Computed values

## BaNa2Se4Ti in No. 121
r2SCAN+rVV10 results
energy above hull (E_hull): 40 meV/atom
cohesive energy (E_coh): 4.10 eV per atom
ρ: 3.98 g/cm³